First-principles data

HSE gives Li3BO3 (P-1) a computed min. direct gap of 7.07 eV.